[HISS] C4H12Cl2CuN20 in P4nc: calculated energy band gap = 4.60 eV
[PBEsol] Hf5MoCo4 in P4/mmm, +3% shear strain between [100] and [001]: calculated energy band gap = 0.00 eV
[HSE06+D3] C18H4Cl4N4S4 in P-1, at p = 1.5 GPa: calculated energy band gap = 1.84 eV
[HSE06] GeSn2Te3 in C2/c: calculated energy band gap = 0.22 eV
[LDA] C6H9N3S2 in P2_1, under biaxial strain of -1.2% in the (001) plane: calculated energy band gap = 1.86 eV
[HSE06] AlO8ScTa2 in P2: calculated energy band gap = 5.17 eV
[M08-HX] Cd2Hg4S3Se3 in P1: calculated energy band gap = 2.97 eV
[Hartree-Fock] AgNaPbSe2 in P2/c: calculated energy band gap = 6.37 eV